Calculated properties

Within r²SCAN on r²SCAN+rVV10 geometries, a W atom (bonded to 4 N, and to 3 N of the surface) of intact adsorbed W(NtBu)2(NMe2)2 on bare β-Si3N4 (0001) surface (coverage 0.67 per nm²) (remark: the surface is metastable, as it has a lower form; partly dissociated, with a bond stretched by over 18%; less sure, as electrons probably drifted into a level that the hole pulls down) is found to have a W Bader charge (core-hole state, incl. hole charge) of 2.13 e and a ΔN_Bader of the adsorbate (core-hole state minus ground state, overestimates charge transfer) of 0.52.
A W atom (bonded to 6 C, and to W of the surface) of intact adsorbed W(CO)6 on pristine tungsten (110) substrate (coverage 0.88 per nm²) was studied in r²SCAN on r²SCAN+rVV10 geometries (remark: partly dissociated, with a bond stretched by over 18%; at best metastable, as a reacted form is lower), where its ground-state QTAIM charge of W equals 1.33 e, its W Bader charge (core-hole state, incl. hole charge) equals 0.95 e and its ΔN_Bader of the adsorbate (core-hole state minus ground state, overestimates charge transfer) equals 1.02.